LiAlAs2O7 (space group C2) by r2SCAN+rVV10 -> incompressibility 123 GPa
triclinic Al₂CaSrSi₂N₆ (space group P1, triclinic) by DFT-r2SCAN -> G 100 GPa, Young's modulus 251 GPa
trigonal CS₂O₃F₂ (space group P3₁21, trigonal) by r2SCAN+D4 -> volume 13.7 A^3/atom
orthorhombic Mn₂NiS₄ (space group Imma, orthorhombic) by DFT-r2SCAN -> incompressibility 81 GPa
orthorhombic SiPN₃ (space group Pmn2₁, orthorhombic) by r2SCAN+rVV10 -> magnetization M 0.00 μB/atom
orthorhombic Ni₂Co₂MgY (space group Imm2, orthorhombic) by DFT-r2SCAN -> G 49 GPa, Young's modulus 129 GPa
La3Ni2B2N3 (space group I4/mmm), (110) surface, no spin by DFT-r2SCAN -> surface energy γ 1.07 J/m2
monoclinic SrBaSiSe₄(011) surface (space group P2₁/m, monoclinic) by r2SCAN+rVV10 -> surface energy γ 0.39 J/m2
CrCoIr2 (space group Pmmn) by DFT-r2SCAN -> calculated density 15.80 g/cm3, energy above the convex hull of competing phases 51 meV atom⁻¹, cohesive energy per atom 5.75 eV atom⁻¹, density of states at the Fermi level 0.55 per eV per atom
orthorhombic MoNb₂Hf (space group Immm, orthorhombic) by DFT-r2SCAN -> calculated density 10.48 g/cm3, energy above the convex hull of competing phases 20 meV atom⁻¹, cohesive energy per atom 6.27 eV atom⁻¹, density of states at the Fermi level 1.02 per eV per atom
trigonal ScY₂N₃ (space group P3̄m1, trigonal) by DFT-r2SCAN -> heat of formation -1.98 eV atom⁻¹
monoclinic Cu₂Ba₂O₃(111) surface (space group C2/m, monoclinic) by DFT-r2SCAN -> VBM depth below vacuum 3.48 eV